DFT results

Compound  Symmetry  System  Functional  Remark  Formation energy per atom [eV atom⁻¹]
tetragonal TaSbS8  P422  -  MS2  doubtful: it includes the strain energy of another functional's geometry  -0.28
rhombohedral CdSnS2  R3m  -  PBE+D3(BJ)  -  -0.39
tetragonal LaBiAl2O6  I-42m  -  TPSS  doubtful: it includes the strain energy of another functional's geometry  -2.82
monoclinic Na4Tl2Cr2O7  P2/c  -  PBE+U  -  -1.71
rhombohedral SnSiC2  R3m  -  PBEsol  -  0.39
Si3Ge5  P-43m  -  PBEsol  -  0.02
rhombohedral TiIrO3  R3  -  LAK  doubtful: it includes the strain energy of another functional's geometry  -1.91
PbBi2Te4  -  freestanding sheet  PBE  -  -0.28